Computed values

Formula; Space group; Case; Theory; Remark; Result
Mg4ZnGa; P4/mmm, no. 123; -; PET-OMat-S (machine-learned potential); -; cell volume per atom 20.3 Å³/atom
Fe8Si; I4/mmm, no. 139; -; DFT (LDA); -; "density of states N(E) averaged over approximately E_F ± 0.2 eV 1.463 states/eV per atom; highest spin moment of any atom 0.001 μB"
Ni2As; Fm-3m; (111) surface, 15.6 Å film; BLYP; -; work function 4.41 eV
half-Heusler NbCoGe; -; V_Ge[0] defect, cell size N_atoms = 48; DFT-PBEsol; doubtful: the moment doesn't fit the electron count, so bands are partly filled on this k-mesh; "net magnetic moment of the simulation cell (spin only) 1.623 μB; highest spin moment of any atom 0.088 μB"
GaAlSb2; C222; Te substituting for Sb, 6.25% Te; DFT-HSE06; -; density of states N(E) averaged over approximately E_F ± 0.4 eV 0.319 states/eV per atom
TiNbSe; P4/nmm, no. 129; ultrathin sheet, 2 monolayers; r²SCAN+rVV10; -; cleavage energy 0.53 J/m²
BaB2PbO6; R-3, no. 148; S_O defect, 1 in every 24 substituted; HISS; -; "calculated largest gap near E_F 3.754 eV; calculated highest occupied to lowest unoccupied eigenvalue gap 3.754 eV"
La3NOS2; C2/m, no. 12; (110) facet, 7.8 Å thick film; DFT-PBEsol; -; ionization potential 3.80 eV
ScZnSn; Pnma, no. 62; -; DFT-PBEsol; -; cell volume per atom 19.6 Å³/atom
Ti3FeCoZn; I4/mmm; -; DFT-r2SCAN; doubtful; cell volume per atom 14.0 Å³/atom
MgAg2GaF7; Imma, no. 74; Br_F defect (next to 1 Ga), 1 in every 28 substituted; DFT (LDA); doubtful: it includes the strain energy of another functional's geometry; energy of substitution 1.55 eV
RuNi; P3m1, no. 156; -; DFT-HSE06; -; calculated band gap 0.00 eV
CaTl3; Pm-3m; (311) surface, 7.2 Å film; DFT-PBEsol; -; surface energy 0.60 J/m²
ScBi3S6; P21/m; -; DFT-HSE06; -; "calculated largest gap near E_F 1.604 eV; calculated highest occupied to lowest unoccupied eigenvalue gap 1.604 eV"
Ca4MgTe4S; Immm, no. 71; -; DFT-r2SCAN; -; cell volume per atom 29.6 Å³/atom
InGa2Al4N7; R3m, no. 160; V_N[0] defect (site 4 of 7), cell size N_atoms = 42; DFT-HSE06; -; "calculated largest gap near E_F 1.263 eV; calculated highest occupied to lowest unoccupied eigenvalue gap 0.398 eV; net magnetic moment of the simulation cell (spin only) 1 μB; highest spin moment of any atom 0.070 μB"